First-principles data

Calculations on tetrakis(ethylmethylamido)hafnium adsorbed on a full inhibitor layer of butanethiol (bound by BuSH + OH* → C4H9S* + H2O; 3.3 per nm²) on OH-terminated amorphous HfO2 (6.7 OH nm⁻²) (simulation cell cross-section 1.19 nm²) with r2SCAN+rVV10 (remark: not checked against measurements; one patch of a glass that a learned potential made) yield an adsorption energy for molecular (undissociated) adsorption, negative if favorable of -0.85 eV. With rev-vdW-DF2//r2SCAN+rVV10, we obtain for MoO2Cl2 adsorbed on a full inhibitor layer of butanethiol (bound by BuSH → C4H9S* + ½ H2; 5.7 per nm²) on clean Ru(0001) (simulation cell cross-section 1.57 nm²) (remark: not checked against measurements; it binds more strongly between the inhibitors) an adsorption energy for molecular (undissociated) adsorption, negative if favorable of -0.57 eV. Calculations on tetrakis(dimethylamido)hafnium adsorbed on a full inhibitor layer of butyl(dimethylamino)dimethylsilane (bound by SiMe2(nBu)(NMe2) + H* → SiC6H15* + C2H7N; 2.1 per nm²), less one molecule per cell, on OH-terminated amorphous SiO2 (4.1 OH nm⁻²) (simulation cell cross-section 1.45 nm²) with r2SCAN+rVV10 (remark: not checked against measurements; one patch of a glass that a learned potential made; the slab has a lower form) yield an adsorption energy for molecular (undissociated) adsorption, negative if favorable of -1.12 eV. Calculations on tricarbonyl(trimethylenemethane)ruthenium adsorbed on a full inhibitor layer of acetic acid (bound by AcOH + OH* → C2H3O2* + H2O; 4.1 per nm²), less one molecule per cell, on amorphous MoO3 with 4.1 OH/nm² (model of the native oxide on Mo) (simulation cell cross-section 1.46 nm²) with rev-vdW-DF2//r2SCAN+rVV10 (remark: not checked against measurements; a structure isn't fully relaxed; one patch of a glass that a learned potential made; the reference layer relaxed to a lower form) yield an adsorption energy for molecular (undissociated) adsorption, negative if favorable of -0.47 eV. With r2SCAN+rVV10, we obtain for tetrakis(dimethylamido)hafnium adsorbed on a full inhibitor layer of hexamethyldisilazane (bound by SiMe3(NHSiMe3) → Si2C6H18N* + ½ H2; 2.0 per nm²) on clean W(110) (simulation cell cross-section 1.48 nm²) (remark: not checked against measurements) an adsorption energy for molecular (undissociated) adsorption, negative if favorable of -0.67 eV. Calculations on bis(ethylcyclopentadienyl)ruthenium adsorbed on a full inhibitor layer of butylphosphonic acid (bound by BuPO3H2 + OH* → PC4H10O3* + H2O; 5.6 per nm²), less one molecule per cell, on Cu2O(100) with 5.6 bridging OH per nm² (a model of copper's native oxide) (1.43 nm² cell) with rev-vdW-DF2//r2SCAN+rVV10 (remark: not checked against measurements; the reference layer relaxed to a lower form) yield an adsorption energy for molecular (undissociated) adsorption, negative if favorable of -0.63 eV. With ωB97M-V//r2SCAN+rVV10, we obtain for Mo(CO)6 adsorbed on a full inhibitor layer of HCOOH (bound by HCOOH + OH* → CHO2* + H2O; 4.5 per nm²) on OH-terminated amorphous Al2O3 (7.2 OH nm⁻²) (simulation cell cross-section 1.11 nm²) (remark: not checked against measurements; one patch of a glass that a learned potential made; the slab has a lower form) an adsorption energy for molecular (undissociated) adsorption, negative if favorable of -0.65 eV. With rev-vdW-DF2//r2SCAN+rVV10, we obtain for tetrakis(dimethylamido)hafnium adsorbed on a full inhibitor layer of 2,2,6,6-tetramethyl-3,5-heptanedione (enol) (bound by Hthd + NH2* → C11H19O2* + NH3; 1.7 per nm²), less one molecule per cell, on amorphous Si3N4 surface with 4.3 NH2 nm⁻² and 4.3 NH nm⁻² (simulation cell cross-section 1.16 nm²) (remark: not checked against measurements; one patch of a glass that a learned potential made; the reference layer relaxed to a lower form; the slab has a lower form) an adsorption energy for molecular (undissociated) adsorption, negative if favorable of -0.93 eV. Calculations on H2 adsorbed on a full inhibitor layer of aniline (bound by aniline + OH* → C6H6N* + H2O; 3.9 per nm²) on amorphous Ta2O5 with 4.7 OH per nm² (1.27 nm² cell) with optB88-vdW//r2SCAN+rVV10 (remark: r2SCAN+rVV10 missed its lab check on layers' densities and losses; one patch of a glass that a learned potential made; the slab has a lower form) yield an adsorption energy for molecular (undissociated) adsorption, negative if favorable of -0.08 eV. With r2SCAN+rVV10, we obtain for dicarbonyl(methylcyclopentadienyl)(nitrosyl)molybdenum adsorbed on a full inhibitor layer of bis(dimethylamino)dimethylsilane (bound by SiMe2(NMe2)2 → SiC4H12N* + C2H6N*; 1.1 per nm²) on pristine TiN(100) (simulation cell cross-section 1.78 nm²) (remark: not checked against measurements; it binds more strongly between the inhibitors) an adsorption energy for molecular (undissociated) adsorption, negative if favorable of -1.49 eV. With optB88-vdW//r2SCAN+rVV10, we obtain for HfCl4 adsorbed on a full inhibitor layer of CF3COOH (bound by CF3COOH → C2O2F3* + ½ H2; 6.1 per nm²) on clean Cu(111) (simulation cell cross-section 1.48 nm²) (remark: not checked against measurements) an adsorption energy for molecular (undissociated) adsorption, negative if favorable of -0.49 eV. With optB88-vdW//r2SCAN+rVV10, we obtain for MoO2Cl2 adsorbed on a full inhibitor layer of acetylacetone (enol) (bound by Hacac → C5H7O2* + ½ H2; 2.4 per nm²), less one molecule per cell, on clean Pt(111) (simulation cell cross-section 1.67 nm²) (remark: not checked against measurements) an adsorption energy for molecular (undissociated) adsorption, negative if favorable of -1.60 eV.